At the HSE03 level, ordered Sn0.5Ge2.5Pb [No. 35] shows an electronic density of states near the Fermi level (within about 0.2 eV) of 0.084 states/eV per atom.

According to WC, SrPd2Pt2Ag [Imm2] has an electronic density of states near the Fermi level (within about 0.2 eV) of 0.612 states/eV per atom.

At the DFT (PBEsol) level, Mn4CoPd [P4/mmm] (remark: doubtful) shows an electronic density of states near the Fermi level (within about 0.2 eV) of 0.819 states/eV per atom, a DOS spin polarization near E_F of 18.80 % and a largest atomic spin magnetic moment of 2.890 Bohr magnetons.

At the rev-vdW-DF2 level, SrCu2GeSi [No. 107] (same cell size and shape as SrAg2GeSi) shows an electronic density of states near the Fermi level (within about 0.2 eV) of 0.371 states/eV per atom.